Simulation summary

Sb2S3 (R-3m) (-2.4% biaxial strain in the (0001) plane) was studied in PBE+D3(BJ), where its lowest optical phonon frequency at Γ (imaginary shown as negative) equals 58.65 cm⁻¹.